1. ScAl3N4 in P3m1, -3% biaxial strain in the (0001) plane: DFT-r2SCAN lattice constant a 3.099 Å, lattice constant c 10.49 Å, density 3.462 g/cm³, mean distance to the nearest neighbour 1.898 Å, shortest distance from N to its first shell of neighbours 1.878 Å, longest distance from N to its first shell of neighbours 2.154 Å
2. HgZnSn2Sb4 in I-4, tetragonal, strained +1.5% in shear between [110] and [001]: DFT-PBEsol lowest optical phonon at the zone centre (negative if imaginary) 30.48 cm⁻¹